DFT results

[HSE06 hybrid DFT] CuHgTeI (Pna21, no. 33): calculated band gap = 1.71 eV